Y2CuO2 (yttrium copper oxide) (I4/mmm, No. 139) | r2SCAN meta-GGA | density 5.15 g/cm³ | energy above the lowest-energy combination of other phases 166 meV atom⁻¹ | cohesion energy 6.06 eV per atom | Fermi-level density of states 0.19 per eV per atom
intermetallic YPd2Tl (Fm-3m, No. 225) | r2SCAN meta-GGA | density 10.70 g/cm³ | energy above the lowest-energy combination of other phases 26 meV atom⁻¹ | cohesion energy 4.29 eV per atom | Fermi-level density of states 0.47 per eV per atom
NbS2F2 (P-1, No. 2) | r2SCAN+D4 | density 3.85 g/cm³ | energy above the lowest-energy combination of other phases 16 meV atom⁻¹
CaLaNi2N2 (calcium lanthanum nickel nitride) (P-4m2, No. 115) | r2SCAN meta-GGA | density 5.77 g/cm³ | cohesion energy 5.02 eV per atom | Fermi-level density of states 0.207 per eV per atom